CuCoS2 (space group No. 11) was studied in r2SCAN meta-GGA, where its valence-band separation E_v1 − E_v2 equals 0.00 eV.

Within r2SCAN+rVV10, Cs2CdTe2 (space group No. 72) is found to have a valence-band separation E_v1 − E_v2 of 0.00 eV.

orthorhombic SrPbO3 (space group Pnma) was studied in r2SCAN meta-GGA, where its valence-band separation E_v1 − E_v2 equals 0.00 eV.

Within r2SCAN meta-GGA, FrHPO3F (space group No. 2) is found to have a valence-band separation E_v1 − E_v2 of 0.28 eV.

Rb4Cd3Cl10 (space group No. 139) was studied in r2SCAN+rVV10, where its valence-band separation E_v1 − E_v2 equals 0.00 eV.

ordered Cs0.75Rb0.25Cl (space group No. 65) was studied in r2SCAN+rVV10, where its valence-band separation E_v1 − E_v2 equals 0.00 eV.

Rb3NaZn2F8 (space group P-3m1) was studied in r2SCAN meta-GGA, where its valence-band separation E_v1 − E_v2 equals 0.00 eV.

Rb4PbP2Se8 (space group No. 72) was studied in r2SCAN+rVV10, where its valence-band separation E_v1 − E_v2 equals 0.01 eV.

C15H10Cl2N4O2 (space group No. 2) was studied in r2SCAN+rVV10, where its valence-band separation E_v1 − E_v2 equals 0.00 eV.

LiLaZr2N4 (space group No. 63) was studied in r2SCAN meta-GGA, where its valence-band separation E_v1 − E_v2 equals 0.03 eV.

Within r2SCAN meta-GGA, RaGaSiH (space group P3m1) is found to have a valence-band separation E_v1 − E_v2 of 0.00 eV.

CoPS (space group No. 29) was studied in r2SCAN meta-GGA, where its valence-band separation E_v1 − E_v2 equals 0.07 eV.

Within r2SCAN meta-GGA, YTaO4 (space group P21/c) is found to have a valence-band separation E_v1 − E_v2 of 0.00 eV.

Within r2SCAN meta-GGA, AgTaF6 (space group No. 163) is found to have a valence-band separation E_v1 − E_v2 of 0.00 eV.

Fr5RbH6 (space group No. 12) was studied in r2SCAN+rVV10, where its valence-band separation E_v1 − E_v2 equals 0.28 eV.

C29H32N4O4 (space group I-4) was studied in r2SCAN+rVV10, where its valence-band separation E_v1 − E_v2 equals 0.00 eV.